Relaxed structures from a DFT study of Hf(NMe2)4 adsorbed on Pt(111), with a quarter layer of O in fcc hollows (2×2)

They can include metastable forms and reference structures, such as a clean host or a free molecule. Learned potentials proposed many of the starting structures, and made any amorphous part.

A slab (C8H24HfN4O4Pt64), relaxed in r2SCAN+rVV10 with the first 32 atoms held:
105
Lattice="11.1024 0 0 -5.5512 9.615 0 0 0 32" pbc="T T F"
Pt 0 1.603 5
Pt 2.776 1.603 5
Pt 5.551 1.603 5
Pt 8.327 1.603 5
Pt -1.388 4.006 5
Pt 1.388 4.006 5
Pt 4.163 4.006 5
Pt 6.939 4.006 5
Pt -2.776 6.41 5
Pt 0 6.41 5
Pt 2.776 6.41 5
Pt 5.551 6.41 5
Pt -4.163 8.814 5
Pt -1.388 8.814 5
Pt 1.388 8.814 5
Pt 4.163 8.814 5
Pt 1.388 0.801 7.266
Pt 4.163 0.801 7.266
Pt 6.939 0.801 7.266
Pt 9.715 0.801 7.266
Pt 0 3.205 7.266
Pt 2.776 3.205 7.266
Pt 5.551 3.205 7.266
Pt 8.327 3.205 7.266
Pt -1.388 5.609 7.266
Pt 1.388 5.609 7.266
Pt 4.163 5.609 7.266
Pt 6.939 5.609 7.266
Pt -2.776 8.012 7.266
Pt 0 8.012 7.266
Pt 2.776 8.012 7.266
Pt 5.551 8.012 7.266
Pt 4.198 2.377 9.471
Pt -2.733 4.778 9.503
Pt 0.023 4.774 9.478
Pt 2.81 4.786 9.469
Pt 5.594 4.799 9.476
Pt -4.135 7.199 9.482
Pt 1.415 7.191 9.475
Pt -2.763 9.584 9.481
Pt 0.026 9.595 9.491
Pt -1.346 2.34 9.633
Pt 1.402 2.357 9.599
Pt 6.978 2.39 9.588
Pt -1.359 7.184 9.607
Pt 4.201 7.214 9.612
Pt 2.826 9.61 9.576
Pt 5.525 9.608 9.682
Pt 2.797 1.61 11.748
Pt 1.441 3.918 11.745
Pt 4.221 3.979 11.711
Pt -4.113 8.761 11.747
Pt 1.436 8.789 11.711
Pt 5.654 1.615 11.788
Pt 6.977 3.93 11.794
Pt -1.324 3.956 11.771
Pt -2.685 6.405 11.849
Pt -0.003 6.394 11.828
Pt 2.871 6.402 11.764
Pt 5.534 6.416 11.783
Pt -1.344 8.722 11.845
Pt 8.409 1.576 11.969
Pt 0.105 1.536 12.188
Pt 4.185 8.786 12.163
O 4.228 0.773 12.974
O 1.441 5.566 12.97
O 6.971 5.591 12.985
O 8.011 1.665 13.914
H 8.513 4.149 14.207
N 3.88 8.637 14.223
H -4.442 9.133 14.227
H 1.785 9.056 14.157
N 0.558 1.568 14.251
H 2.225 2.888 14.295
H 2.196 7.31 14.252
H 2.467 0.632 14.437
H 0.634 3.684 14.458
H 4.285 6.564 14.497
H 5.718 7.588 14.531
C 2.474 8.316 14.576
C 1.419 0.452 14.691
C 1.217 2.805 14.718
C 4.67 7.541 14.811
H -1.269 5.149 14.855
Hf 9.57 1.337 14.963
C -2.066 4.431 15.121
H 2.385 8.358 15.667
H 1.35 0.355 15.785
H 1.309 2.755 15.81
N -1.546 3.262 15.786
H -2.781 4.976 15.758
H 4.586 7.605 15.902
H 7.264 1.342 16.659
N 9.208 0.562 16.837
H -0.162 4.347 16.957
C -0.981 3.616 17.064
C 7.902 0.843 17.394
H 5.495 9.305 17.357
H -0.591 2.736 17.581
H -1.733 4.086 17.718
H 1.837 9.538 17.715
C 4.503 9.494 17.777
H 4.085 8.52 18.081
H 7.973 1.502 18.273
H 10.19 0.463 18.702

A slab (C8H24HfN4O4Pt64), relaxed in r2SCAN+rVV10 with the first 32 atoms held:
105
Lattice="11.1024 0 0 -5.5512 9.615 0 0 0 32" pbc="T T F"
Pt 0 1.603 5
Pt 2.776 1.603 5
Pt 5.551 1.603 5
Pt 8.327 1.603 5
Pt -1.388 4.006 5
Pt 1.388 4.006 5
Pt 4.163 4.006 5
Pt 6.939 4.006 5
Pt -2.776 6.41 5
Pt 0 6.41 5
Pt 2.776 6.41 5
Pt 5.551 6.41 5
Pt -4.163 8.814 5
Pt -1.388 8.814 5
Pt 1.388 8.814 5
Pt 4.163 8.814 5
Pt 1.388 0.801 7.266
Pt 4.163 0.801 7.266
Pt 6.939 0.801 7.266
Pt 9.715 0.801 7.266
Pt 0 3.205 7.266
Pt 2.776 3.205 7.266
Pt 5.551 3.205 7.266
Pt 8.327 3.205 7.266
Pt -1.388 5.609 7.266
Pt 1.388 5.609 7.266
Pt 4.163 5.609 7.266
Pt 6.939 5.609 7.266
Pt -2.776 8.012 7.266
Pt 0 8.012 7.266
Pt 2.776 8.012 7.266
Pt 5.551 8.012 7.266
Pt -1.336 2.421 9.548
Pt 4.208 2.384 9.473
Pt -2.687 4.782 9.544
Pt 5.604 4.78 9.472
Pt -4.13 7.172 9.476
Pt 1.411 7.17 9.504
Pt -5.521 9.596 9.481
Pt -2.733 9.582 9.481
Pt 0.027 9.597 9.493
Pt 2.815 9.611 9.477
Pt 1.429 2.375 9.617
Pt 7 2.39 9.612
Pt 2.773 4.797 9.564
Pt -1.363 7.192 9.571
Pt 4.18 7.178 9.607
Pt 0.054 4.738 9.681
Pt 2.8 1.555 11.746
Pt 4.258 3.967 11.694
Pt -4.106 8.768 11.716
Pt 1.439 8.788 11.703
Pt 0.102 1.585 11.803
Pt 5.684 1.611 11.842
Pt 8.373 1.623 11.829
Pt 7.03 3.933 11.839
Pt -2.679 6.436 11.803
Pt 5.521 6.415 11.776
Pt 4.205 8.716 11.788
Pt 0.082 6.401 11.857
Pt 2.784 6.366 11.937
Pt -1.322 8.705 11.852
Pt 1.534 3.924 12.106
Pt -1.259 4.085 12.141
O 9.779 0.722 12.989
O 4.245 0.769 12.989
O 6.938 5.602 12.958
O 2.486 6.41 13.901
H 1.926 8.626 14.044
H 3.843 4.671 14.133
N 1.943 3.711 14.167
N -1.203 4.301 14.235
H 3.902 2.87 14.263
H 0.437 2.249 14.439
H -1.655 6.384 14.376
H 6.138 0.138 14.469
H 2.081 1.604 14.454
H 9.74 2.184 14.489
C 3.367 3.783 14.546
Hf 0.815 5.694 14.529
H -3.041 5.342 14.642
C 1.453 2.453 14.746
H 8.234 3.075 14.677
C -1.964 5.424 14.806
C 1.169 8.877 14.796
C -1.787 3.107 14.864
N 0.312 7.751 15.069
H -1.412 8.879 15.506
H 3.41 3.872 15.641
H 1.718 9.189 15.703
H 1.491 2.545 15.838
H -1.79 5.424 15.891
H -1.639 3.152 15.95
C -0.711 8.182 15.994
H -1.28 7.348 16.402
H 2.63 6.878 16.475
N 1.149 5.389 16.565
H -0.267 8.728 16.841
H -0.16 3.818 17.028
C 2.105 6.265 17.209
C 0.532 4.504 17.515
H 2.856 5.686 17.767
H 1.614 6.939 17.93
H 1.28 3.897 18.051
H -0.028 5.059 18.287

A slab (C8H24HfN4O4Pt64), relaxed in r2SCAN+rVV10 with the first 32 atoms held:
105
Lattice="11.1024 0 0 -5.5512 9.615 0 0 0 32" pbc="T T F"
Pt 0 1.603 5
Pt 2.776 1.603 5
Pt 5.551 1.603 5
Pt 8.327 1.603 5
Pt -1.388 4.006 5
Pt 1.388 4.006 5
Pt 4.163 4.006 5
Pt 6.939 4.006 5
Pt -2.776 6.41 5
Pt 0 6.41 5
Pt 2.776 6.41 5
Pt 5.551 6.41 5
Pt -4.163 8.814 5
Pt -1.388 8.814 5
Pt 1.388 8.814 5
Pt 4.163 8.814 5
Pt 1.388 0.801 7.266
Pt 4.163 0.801 7.266
Pt 6.939 0.801 7.266
Pt 9.715 0.801 7.266
Pt 0 3.205 7.266
Pt 2.776 3.205 7.266
Pt 5.551 3.205 7.266
Pt 8.327 3.205 7.266
Pt -1.388 5.609 7.266
Pt 1.388 5.609 7.266
Pt 4.163 5.609 7.266
Pt 6.939 5.609 7.266
Pt -2.776 8.012 7.266
Pt 0 8.012 7.266
Pt 2.776 8.012 7.266
Pt 5.551 8.012 7.266
Pt -1.336 2.424 9.541
Pt 4.215 2.388 9.472
Pt -2.687 4.786 9.541
Pt 5.602 4.788 9.472
Pt -4.133 7.175 9.476
Pt 1.413 7.192 9.537
Pt -5.524 9.595 9.479
Pt -2.73 9.581 9.477
Pt 0.035 9.594 9.499
Pt 2.809 9.608 9.485
Pt 1.434 2.378 9.608
Pt 6.999 2.394 9.62
Pt 2.772 4.807 9.563
Pt -1.359 7.194 9.581
Pt 4.175 7.183 9.625
Pt 0.058 4.751 9.677
Pt 2.804 1.562 11.737
Pt 4.257 3.984 11.693
Pt -4.103 8.772 11.717
Pt 0.111 1.589 11.788
Pt 5.671 1.627 11.847
Pt 8.386 1.64 11.822
Pt 7.025 3.947 11.838
Pt -2.68 6.442 11.799
Pt 5.523 6.423 11.787
Pt -1.325 8.717 11.849
Pt 4.214 8.732 11.799
Pt 1.441 8.822 11.769
Pt 0.078 6.409 11.886
Pt 2.781 6.39 11.97
Pt 1.528 3.935 12.085
Pt -1.267 4.081 12.114
O 9.796 0.744 12.994
O 4.236 0.784 12.999
O 6.944 5.608 12.976
H 1.504 9.071 13.289
O 2.463 6.382 13.952
N 1.917 3.676 14.157
N -1.206 4.275 14.219
H 3.832 4.606 14.155
H 3.858 2.808 14.277
H -1.521 6.372 14.313
H 0.379 2.24 14.393
H 2.012 1.577 14.483
H 9.644 2.176 14.487
Hf 0.821 5.578 14.513
C 3.335 3.726 14.563
H -2.966 5.452 14.613
C 1.384 2.436 14.741
H 8.179 3.134 14.685
C -1.885 5.449 14.783
H -1.619 8.424 14.799
C 9.262 3.117 14.863
H 2.309 8.302 15.056
N 0.335 7.857 15.27
C 1.327 8.648 15.368
H 3.361 3.809 15.659
C -0.963 8.382 15.674
H 6.761 0.048 15.757
H 1.377 2.551 15.833
H -1.674 3.158 15.948
H -1.712 5.472 15.869
H -0.878 9.39 16.088
H 2.899 6.456 16.391
H -1.413 7.718 16.414
N 1.114 5.353 16.553
H -0.469 4.094 17.124
C 2.235 6.048 17.154
C 0.351 4.663 17.563
H 2.83 5.371 17.784
H 1.902 6.88 17.8
H 0.974 3.954 18.13
H -0.082 5.361 18.299

A slab (C8H24HfN4O4Pt64), relaxed in r2SCAN+rVV10 with the first 32 atoms held:
105
Lattice="11.1024 0 0 -5.5512 9.615 0 0 0 32" pbc="T T F"
Pt 0 1.603 5
Pt 2.776 1.603 5
Pt 5.551 1.603 5
Pt 8.327 1.603 5
Pt -1.388 4.006 5
Pt 1.388 4.006 5
Pt 4.163 4.006 5
Pt 6.939 4.006 5
Pt -2.776 6.41 5
Pt 0 6.41 5
Pt 2.776 6.41 5
Pt 5.551 6.41 5
Pt -4.163 8.814 5
Pt -1.388 8.814 5
Pt 1.388 8.814 5
Pt 4.163 8.814 5
Pt 1.388 0.801 7.266
Pt 4.163 0.801 7.266
Pt 6.939 0.801 7.266
Pt 9.715 0.801 7.266
Pt 0 3.205 7.266
Pt 2.776 3.205 7.266
Pt 5.551 3.205 7.266
Pt 8.327 3.205 7.266
Pt -1.388 5.609 7.266
Pt 1.388 5.609 7.266
Pt 4.163 5.609 7.266
Pt 6.939 5.609 7.266
Pt -2.776 8.012 7.266
Pt 0 8.012 7.266
Pt 2.776 8.012 7.266
Pt 5.551 8.012 7.266
Pt -1.355 2.398 9.521
Pt 4.203 2.388 9.492
Pt -2.73 4.784 9.522
Pt 0.036 4.767 9.547
Pt 5.592 4.781 9.49
Pt -4.129 7.175 9.494
Pt 1.44 7.177 9.528
Pt -5.52 9.588 9.49
Pt -2.728 9.589 9.494
Pt 0.037 9.59 9.509
Pt 2.813 9.6 9.497
Pt 1.429 2.364 9.604
Pt 6.98 2.38 9.629
Pt 2.786 4.809 9.556
Pt -1.377 7.204 9.574
Pt 4.206 7.184 9.613
Pt 4.213 3.98 11.732
Pt -4.098 8.774 11.729
Pt 0.096 1.588 11.803
Pt 2.782 1.588 11.79
Pt -2.667 6.419 11.846
Pt 0.079 6.383 11.793
Pt 5.543 6.411 11.809
Pt 4.21 8.711 11.815
Pt 1.435 8.769 11.758
Pt 5.647 1.599 11.864
Pt 8.33 1.59 11.858
Pt 6.981 3.926 11.868
Pt -1.327 3.997 11.872
Pt 1.451 4.015 11.894
Pt -1.327 8.7 11.868
Pt 2.804 6.386 12.032
O 9.78 0.745 13.007
O 4.211 0.77 13.009
O 6.973 5.587 13.006
H -1.413 4.04 13.421
O 1.541 3.835 13.851
H 0.874 6.79 13.986
C 2.878 6.445 14.077
H 3.378 5.525 14.386
H 3.485 7.31 14.359
H -1.415 6.719 14.458
H 1.302 1.36 14.638
N 1.542 6.55 14.733
H -2.822 6.011 15.237
H 1.771 8.603 15.227
H 0.097 0.299 15.411
H 9.193 1.21 15.365
C -1.811 6.401 15.427
C 0.656 1.232 15.511
C 9.618 2.205 15.496
H 8.955 3.066 15.514
Hf 0.791 4.466 15.463
N -0.232 2.388 15.595
H 3.473 3.177 15.57
C 1.509 7.654 15.709
N -0.951 5.414 16.041
H -1.917 7.298 16.059
H 0.508 7.729 16.133
H 1.29 1.209 16.4
H 2.22 7.444 16.509
C 3.449 3.52 16.607
H 4.309 4.189 16.762
N 2.195 4.197 16.9
H 3.594 2.646 17.259
H -2.461 4.625 17.311
C -1.436 5.031 17.35
H -0.805 4.252 17.798
H -1.455 5.881 18.052
C 2.148 4.66 18.27
H 1.228 5.216 18.466
H 2.993 5.328 18.493
H 2.199 3.826 18.986

A slab (O4Pt64), relaxed in r2SCAN+rVV10 with the first 32 atoms held:
68
Lattice="11.1024 0 0 -5.5512 9.615 0 0 0 25" pbc="T T F"
Pt 0 1.603 5
Pt 2.776 1.603 5
Pt 5.551 1.603 5
Pt 8.327 1.603 5
Pt -1.388 4.006 5
Pt 1.388 4.006 5
Pt 4.163 4.006 5
Pt 6.939 4.006 5
Pt -2.776 6.41 5
Pt 0 6.41 5
Pt 2.776 6.41 5
Pt 5.551 6.41 5
Pt -4.163 8.814 5
Pt -1.388 8.814 5
Pt 1.388 8.814 5
Pt 4.163 8.814 5
Pt 1.388 0.801 7.266
Pt 4.163 0.801 7.266
Pt 6.939 0.801 7.266
Pt 9.715 0.801 7.266
Pt 0 3.205 7.266
Pt 2.776 3.205 7.266
Pt 5.551 3.205 7.266
Pt 8.327 3.205 7.266
Pt -1.388 5.609 7.266
Pt 1.388 5.609 7.266
Pt 4.163 5.609 7.266
Pt 6.939 5.609 7.266
Pt -2.776 8.012 7.266
Pt 0 8.012 7.266
Pt 2.776 8.012 7.266
Pt 5.551 8.012 7.266
Pt -1.364 2.362 9.523
Pt 4.239 2.368 9.536
Pt -2.728 4.787 9.506
Pt 0.048 4.784 9.498
Pt 2.804 4.804 9.504
Pt 5.608 4.787 9.502
Pt -4.112 7.188 9.504
Pt 1.438 7.225 9.548
Pt -5.506 9.599 9.487
Pt -2.723 9.592 9.499
Pt 0.043 9.604 9.53
Pt 2.814 9.601 9.504
Pt 1.467 2.406 9.568
Pt 6.972 2.396 9.599
Pt -1.332 7.18 9.607
Pt 4.214 7.158 9.574
Pt 4.194 4.029 11.721
Pt 0.071 1.551 11.802
Pt 2.741 1.593 11.823
Pt 7.028 3.932 11.819
Pt -1.284 3.971 11.76
Pt 0.011 6.377 11.847
Pt 5.561 6.44 11.845
Pt 1.469 8.718 11.795
Pt -4.109 8.789 11.757
Pt 4.268 8.826 11.782
Pt 8.543 1.615 11.878
Pt 5.601 1.712 11.93
Pt 1.453 3.885 11.874
Pt -2.658 6.41 11.87
Pt 2.931 6.446 11.89
Pt -1.331 8.71 11.854
O 4.148 0.75 12.983
O 7.099 0.735 12.962
O 1.474 5.561 12.977
O 7.003 5.584 12.987

A slab (C8H24HfN4O4Pt64), relaxed in rev-vdW-DF2 with the first 32 atoms held:
105
Lattice="11.1835 0 0 -5.5917 9.6852 0 0 0 32.2336" pbc="T T F"
Pt 0 1.615 5.037
Pt 2.796 1.615 5.037
Pt 5.591 1.615 5.037
Pt 8.388 1.615 5.037
Pt -1.398 4.035 5.037
Pt 1.398 4.035 5.037
Pt 4.193 4.035 5.037
Pt 6.99 4.035 5.037
Pt -2.796 6.457 5.037
Pt 0 6.457 5.037
Pt 2.796 6.457 5.037
Pt 5.592 6.457 5.037
Pt -4.193 8.878 5.037
Pt -1.398 8.878 5.037
Pt 1.398 8.878 5.037
Pt 4.193 8.878 5.037
Pt 1.398 0.807 7.319
Pt 4.193 0.807 7.319
Pt 6.99 0.807 7.319
Pt 9.786 0.807 7.319
Pt 0 3.228 7.319
Pt 2.796 3.228 7.319
Pt 5.592 3.228 7.319
Pt 8.388 3.228 7.319
Pt -1.398 5.65 7.319
Pt 1.398 5.65 7.319
Pt 4.193 5.65 7.319
Pt 6.99 5.65 7.319
Pt -2.796 8.07 7.319
Pt 0 8.07 7.319
Pt 2.796 8.07 7.319
Pt 5.592 8.07 7.319
Pt 4.223 2.399 9.538
Pt 0.018 4.816 9.546
Pt 2.826 4.825 9.536
Pt 5.629 4.838 9.543
Pt 1.42 7.247 9.543
Pt -2.787 9.658 9.55
Pt -2.759 4.819 9.57
Pt -4.17 7.255 9.551
Pt 0.02 9.67 9.559
Pt 2.842 9.683 9.64
Pt -1.361 2.362 9.693
Pt 1.405 2.379 9.664
Pt 7.023 2.41 9.655
Pt -1.375 7.242 9.677
Pt 4.226 7.273 9.678
Pt 5.562 9.684 9.749
Pt 2.813 1.626 11.828
Pt -1.34 3.989 11.847
Pt 1.445 3.955 11.825
Pt 4.244 4.013 11.793
Pt 2.883 6.453 11.843
Pt -4.15 8.831 11.83
Pt 1.441 8.859 11.789
Pt 5.685 1.631 11.87
Pt 7.021 3.966 11.873
Pt -0.009 6.446 11.913
Pt -2.712 6.456 11.932
Pt 5.57 6.465 11.863
Pt -1.36 8.793 11.929
Pt 8.464 1.591 12.038
Pt 4.215 8.853 12.245
Pt 0.104 1.556 12.277
O 4.254 0.783 13.073
O 1.445 5.613 13.066
O 7.017 5.636 13.082
O 8.084 1.663 14.007
N 3.918 8.698 14.333
H 1.808 9.082 14.258
H -4.422 9.229 14.325
N 0.576 1.594 14.368
H 2.233 2.944 14.398
H 8.504 4.161 14.359
H 2.253 7.333 14.367
H 2.512 0.69 14.557
H 0.621 3.722 14.57
H 4.374 6.623 14.597
H 5.791 7.692 14.643
C 2.514 8.353 14.688
C 1.458 0.487 14.804
C 1.222 2.846 14.831
C 4.735 7.615 14.92
Hf 9.651 1.339 15.05
H -1.407 5.215 15.049
C -2.166 4.437 15.288
H 2.42 8.399 15.787
H 1.387 0.377 15.905
H 1.325 2.799 15.931
N -1.568 3.272 15.904
H 8.273 4.915 15.959
H 4.645 7.668 16.02
H 7.292 1.316 16.775
N 9.262 0.575 16.942
H -0.228 4.404 17.096
C -0.999 3.61 17.189
H 5.549 9.443 17.449
C 7.949 0.822 17.508
H -0.536 2.735 17.669
H 1.863 9.566 17.829
H -1.772 4.006 17.881
C 4.548 9.603 17.879
H 4.159 8.609 18.191
H 8.01 1.478 18.401
H 10.265 0.511 18.81

A slab (C8H24HfN4O4Pt64), relaxed in vdW-DF2 with the first 32 atoms held:
105
Lattice="11.6431 0 0 -5.8215 10.0832 0 0 0 33.5584" pbc="T T F"
Pt 0 1.681 5.244
Pt 2.911 1.681 5.244
Pt 5.821 1.681 5.244
Pt 8.732 1.681 5.244
Pt -1.456 4.201 5.244
Pt 1.456 4.201 5.244
Pt 4.366 4.201 5.244
Pt 7.277 4.201 5.244
Pt -2.911 6.722 5.244
Pt 0 6.722 5.244
Pt 2.911 6.722 5.244
Pt 5.821 6.722 5.244
Pt -4.366 9.243 5.244
Pt -1.456 9.243 5.244
Pt 1.456 9.243 5.244
Pt 4.366 9.243 5.244
Pt 1.456 0.84 7.62
Pt 4.366 0.84 7.62
Pt 7.277 0.84 7.62
Pt 10.188 0.84 7.62
Pt 0 3.361 7.62
Pt 2.911 3.361 7.62
Pt 5.821 3.361 7.62
Pt 8.732 3.361 7.62
Pt -1.456 5.882 7.62
Pt 1.456 5.882 7.62
Pt 4.366 5.882 7.62
Pt 7.277 5.882 7.62
Pt -2.911 8.402 7.62
Pt 0 8.402 7.62
Pt 2.911 8.402 7.62
Pt 5.821 8.402 7.62
Pt 4.393 2.485 9.922
Pt 0.031 4.998 9.929
Pt 2.945 5.027 9.917
Pt 5.868 5.055 9.925
Pt 1.498 7.538 9.932
Pt -4.34 7.58 9.939
Pt -2.92 10.049 9.938
Pt 8.774 0.004 10.009
Pt -2.868 5.025 9.965
Pt 0.017 10.053 9.954
Pt 1.436 2.421 10.062
Pt 7.314 2.501 10.052
Pt 10.175 2.455 10.089
Pt -1.426 7.536 10.064
Pt 4.451 7.631 10.088
Pt 11.539 0.07 10.467
Pt 4.443 4.168 12.241
Pt 1.549 9.226 12.247
Pt 2.927 1.694 12.332
Pt 1.525 4.04 12.29
Pt -1.35 4.133 12.31
Pt 3.077 6.746 12.322
Pt 5.978 1.696 12.362
Pt 7.337 4.071 12.363
Pt -0.008 6.713 12.432
Pt 5.804 6.73 12.377
Pt -4.22 9.125 12.377
Pt -2.744 6.711 12.483
Pt -1.371 9.095 12.477
Pt 8.903 1.644 12.614
Pt 4.463 9.2 12.938
Pt 0.176 1.491 12.989
O 1.552 5.817 13.449
O 4.457 0.806 13.501
O 7.337 5.832 13.513
O 8.487 1.594 14.634
H 2.573 7.562 15.048
H 2.021 9.26 15.018
H 2.076 3.254 15.069
N 4.154 9.035 15.075
N 0.546 1.751 15.157
H 0.418 3.893 15.172
H 8.453 4.096 15.152
H 2.551 0.972 15.267
H 4.813 7.001 15.331
H -4.539 9.829 15.342
H 6.111 8.196 15.352
C 2.763 8.571 15.421
C 1.088 3.109 15.511
C 1.552 0.751 15.65
H -2.011 5.294 15.728
C 5.083 8.012 15.651
Hf 10.018 1.378 15.79
C 8.999 4.441 16.025
H 2.671 8.557 16.512
H 1.188 3.173 16.601
N -1.845 3.352 16.597
H 1.59 0.797 16.748
H 5.014 8.051 16.745
H 8.271 4.824 16.759
H 7.573 1.136 17.592
N 9.611 0.585 17.705
H -0.616 4.654 17.751
C -1.253 3.763 17.873
H 5.749 10.017 18.171
C 8.278 0.702 18.305
H -0.643 2.965 18.303
H -2.031 4.024 18.608
H 2.065 9.804 18.617
C 4.756 10.078 18.627
H 4.468 9.058 18.929
H 8.297 1.346 19.198
H 10.671 0.588 19.551

A slab (O4Pt64), relaxed in rev-vdW-DF2 with the first 32 atoms held:
68
Lattice="11.1835 0 0 -5.5917 9.6852 0 0 0 32.2336" pbc="T T F"
Pt 0 1.615 5.037
Pt 2.796 1.615 5.037
Pt 5.591 1.615 5.037
Pt 8.388 1.615 5.037
Pt -1.398 4.035 5.037
Pt 1.398 4.035 5.037
Pt 4.193 4.035 5.037
Pt 6.99 4.035 5.037
Pt -2.796 6.457 5.037
Pt 0 6.457 5.037
Pt 2.796 6.457 5.037
Pt 5.592 6.457 5.037
Pt -4.193 8.878 5.037
Pt -1.398 8.878 5.037
Pt 1.398 8.878 5.037
Pt 4.193 8.878 5.037
Pt 1.398 0.807 7.319
Pt 4.193 0.807 7.319
Pt 6.99 0.807 7.319
Pt 9.786 0.807 7.319
Pt 0 3.228 7.319
Pt 2.796 3.228 7.319
Pt 5.592 3.228 7.319
Pt 8.388 3.228 7.319
Pt -1.398 5.65 7.319
Pt 1.398 5.65 7.319
Pt 4.193 5.65 7.319
Pt 6.99 5.65 7.319
Pt -2.796 8.07 7.319
Pt 0 8.07 7.319
Pt 2.796 8.07 7.319
Pt 5.592 8.07 7.319
Pt -1.36 2.395 9.567
Pt 4.232 2.395 9.567
Pt -2.767 4.825 9.578
Pt 0.042 4.822 9.567
Pt 2.825 4.825 9.578
Pt 5.633 4.822 9.567
Pt -4.156 7.238 9.568
Pt 1.436 7.238 9.567
Pt -5.562 9.668 9.578
Pt -2.754 9.665 9.567
Pt 0.029 9.668 9.578
Pt 2.837 9.665 9.567
Pt 1.438 2.398 9.684
Pt 7.03 2.398 9.685
Pt -1.357 7.24 9.685
Pt 4.234 7.24 9.685
Pt -1.341 4.002 11.814
Pt 4.251 4.002 11.814
Pt -4.136 8.845 11.814
Pt 1.455 8.845 11.814
Pt 0.104 1.615 11.95
Pt 2.799 1.612 11.932
Pt 5.696 1.615 11.949
Pt 8.391 1.612 11.932
Pt 1.449 3.944 11.949
Pt 7.041 3.944 11.95
Pt -2.692 6.458 11.949
Pt 0.003 6.455 11.932
Pt 5.595 6.455 11.932
Pt -1.347 8.787 11.95
Pt 4.245 8.787 11.95
Pt 2.9 6.458 11.95
O 4.249 0.775 13.093
O 9.84 0.775 13.093
O 1.453 5.617 13.093
O 7.045 5.618 13.093

A slab (O4Pt64), relaxed in vdW-DF2 with the first 32 atoms held:
68
Lattice="11.6431 0 0 -5.8215 10.0832 0 0 0 33.5584" pbc="T T F"
Pt 0 1.681 5.244
Pt 2.911 1.681 5.244
Pt 5.821 1.681 5.244
Pt 8.732 1.681 5.244
Pt -1.456 4.201 5.244
Pt 1.456 4.201 5.244
Pt 4.366 4.201 5.244
Pt 7.277 4.201 5.244
Pt -2.911 6.722 5.244
Pt 0 6.722 5.244
Pt 2.911 6.722 5.244
Pt 5.821 6.722 5.244
Pt -4.366 9.243 5.244
Pt -1.456 9.243 5.244
Pt 1.456 9.243 5.244
Pt 4.366 9.243 5.244
Pt 1.456 0.84 7.62
Pt 4.366 0.84 7.62
Pt 7.277 0.84 7.62
Pt 10.188 0.84 7.62
Pt 0 3.361 7.62
Pt 2.911 3.361 7.62
Pt 5.821 3.361 7.62
Pt 8.732 3.361 7.62
Pt -1.456 5.882 7.62
Pt 1.456 5.882 7.62
Pt 4.366 5.882 7.62
Pt 7.277 5.882 7.62
Pt -2.911 8.402 7.62
Pt 0 8.402 7.62
Pt 2.911 8.402 7.62
Pt 5.821 8.402 7.62
Pt -1.412 2.488 9.959
Pt 4.41 2.488 9.959
Pt -2.879 5.023 9.973
Pt 0.05 5.02 9.958
Pt 2.943 5.023 9.973
Pt 5.871 5.02 9.958
Pt -4.323 7.53 9.959
Pt 1.499 7.53 9.959
Pt -5.79 10.064 9.973
Pt -2.861 10.061 9.959
Pt 0.032 10.065 9.973
Pt 2.961 10.062 9.958
Pt 1.504 2.493 10.075
Pt 7.325 2.493 10.075
Pt -1.407 7.534 10.075
Pt 4.414 7.534 10.076
Pt -1.38 4.157 12.29
Pt 4.442 4.158 12.29
Pt -4.291 9.199 12.29
Pt 1.531 9.199 12.29
Pt 0.153 1.692 12.478
Pt 2.892 1.691 12.46
Pt 5.975 1.692 12.477
Pt 8.714 1.691 12.46
Pt 1.522 4.062 12.477
Pt 7.344 4.062 12.477
Pt -2.757 6.734 12.477
Pt -0.018 6.732 12.46
Pt 3.064 6.733 12.478
Pt 5.803 6.733 12.46
Pt -1.389 9.104 12.478
Pt 4.433 9.104 12.477
O 4.435 0.801 13.525
O 10.256 0.8 13.526
O 1.524 5.842 13.526
O 7.345 5.842 13.526
